DFT results

When the (101) surface of NaPoSe2 (I41/amd) (10.7 Å film) is calculated with r2SCAN+D3(BJ)+SOC, the density of states within about 0.2 eV of the Fermi level is 0.201 states/eV per atom. We ran r2SCAN+SOC on Au<sub>2</sub>SnBi (Pmmn, No. 59) and found that its density of states within about 0.2 eV of the Fermi level is 0.396 states/eV per atom. We ran rev-vdW-DF2 on the (11-20) surface of BaSrPt (P3m1) (8.8 Å film) and found that its density of states within about 0.2 eV of the Fermi level is 0.360 states/eV per atom. We ran GGA-PBEsol on V<sub>2</sub>NiCu (P4/mmm, No. 123) and found that its density of states within about 0.2 eV of the Fermi level is 0.947 states/eV per atom, its mean Fermi velocity is 3.419 10⁵ m/s, its shear modulus (Hill average) is 73.38 GPa, its Young's modulus (Hill average) is 196.8 GPa, its elastic constant C11 is 366.6 GPa and its elastic constant C12 is 77.67 GPa. When a (11-20)-oriented surface of MgLaPd<sub>4</sub>In<sub>2</sub> (R-3m, No. 166) (film thickness 9.1 Å) is calculated with HSE06 hybrid DFT, the density of states within about 0.2 eV of the Fermi level is 0.417 states/eV per atom. We ran r2SCAN+SOC on a (11-20)-oriented surface of TaWC<sub>2</sub> (P-6m2, No. 187) (film thickness 4.4 Å) and found that its density of states within about 0.2 eV of the Fermi level is 0.563 states/eV per atom. When a (0001)-oriented surface of VRh<sub>3</sub> (P6<sub>3</sub>/mmc, No. 194) (film thickness 12.8 Å) is calculated with HSE06 hybrid DFT, the density of states within about 0.2 eV of the Fermi level is 0.748 states/eV per atom. We ran GGA-PBEsol on a (11-20)-oriented surface of Sc<sub>4</sub>Zn<sub>3</sub>Al (R-3m, No. 166) (film thickness 4.7 Å) and found that its density of states within about 0.2 eV of the Fermi level is 1.384 states/eV per atom. When a (010)-oriented surface of Sr<sub>2</sub>PdIn<sub>2</sub> (C2/m, No. 12) (film thickness 8.8 Å) is calculated with GGA-PBEsol, the density of states within about 0.2 eV of the Fermi level is 0.703 states/eV per atom. When a thin film exposing the (010) face of AuAg<sub>4</sub>Sn (around 9 Å in thickness, indices relative to the ordered structure's axes) is calculated with HSE06 hybrid DFT, the density of states within about 0.2 eV of the Fermi level is 0.287 states/eV per atom. When a (110)-oriented surface of CaMgLa<sub>2</sub> (P4/mmm, No. 123) (film thickness 14.1 Å) is calculated with GGA-PBEsol, the density of states within about 0.2 eV of the Fermi level is 1.162 states/eV per atom. When Au<sub>4</sub>Ag<sub>3</sub>In<sub>2</sub> (C2/m, No. 12) is calculated with TM, the density of states within about 0.2 eV of the Fermi level is 0.295 states/eV per atom. We ran HISS on a (100)-oriented surface of B11 TiAu (P4/nmm, No. 129) (film thickness 6.6 Å) and found that its density of states within about 0.2 eV of the Fermi level is 0.590 states/eV per atom. We ran LDA+SOC on a (100)-oriented surface of CaGa<sub>3</sub>Al (I4mm, No. 107) (film thickness 8.6 Å) (remark: doubtful) and found that its density of states within about 0.2 eV of the Fermi level is 0.392 states/eV per atom. When a (010)-oriented surface of MnCr<sub>2</sub>TeO<sub>8</sub> (Cmmm, No. 65) (film thickness 9.6 Å) is calculated with GGA-PBEsol (remark: not the ground state), the density of states within about 0.2 eV of the Fermi level is 0.356 states/eV per atom, the spin polarisation near the Fermi level is 65.63 % and the largest spin moment on one atom is 2.413 μB. We ran GGA-PBEsol on a (0001)-oriented surface of Mg<sub>3</sub>Zr<sub>4</sub> (P6<sub>3</sub>/m, No. 176) (film thickness 5.0 Å) and found that its density of states within about 0.2 eV of the Fermi level is 1.162 states/eV per atom. We ran GGA-PBEsol on a thin film exposing the (10-10) face of Zr<sub>6</sub>AlAs<sub>2</sub> (around 13 Å in thickness, indices relative to the ordered structure's axes) and found that its density of states within about 0.2 eV of the Fermi level is 1.016 states/eV per atom. When a (001)-oriented surface of Pd<sub>8</sub>Al (I4/mmm, No. 139) (film thickness 3.9 Å) is calculated with GGA-PBEsol, the density of states within about 0.2 eV of the Fermi level is 1.394 states/eV per atom. When Au<sub>4</sub>Si (I-42m, No. 121) is calculated with MS0, the density of states within about 0.2 eV of the Fermi level is 0.115 states/eV per atom. When Y<sub>2</sub>RhNiAl (Imm2, No. 44) is calculated with DFT-LDA, the density of states within about 0.2 eV of the Fermi level is 0.794 states/eV per atom. We ran MS-B86bl on a (001)-oriented surface of LaPd<sub>4</sub>Ge<sub>2</sub> (P4<sub>2</sub>/mnm, No. 136) (film thickness 9.8 Å) and found that its density of states within about 0.2 eV of the Fermi level is 0.682 states/eV per atom. We ran r2SCAN meta-GGA on a (10-10)-oriented surface of HfTiGe (P-62m, No. 189) (film thickness 18.2 Å) and found that its density of states within about 0.2 eV of the Fermi level is 0.725 states/eV per atom. When RhCu<sub>2</sub>Al<sub>3</sub> (P-3m1, No. 164) is calculated with SOGGA, the density of states within about 0.2 eV of the Fermi level is 0.230 states/eV per atom. When a (110)-oriented surface of CsFe<sub>2</sub>Se<sub>3</sub> (Cmcm, No. 63) (film thickness 14.8 Å) is calculated with r2SCAN meta-GGA, the density of states within about 0.2 eV of the Fermi level is 0.442 states/eV per atom, the spin polarisation near the Fermi level is 89.70 % and the largest spin moment on one atom is 2.341 μB.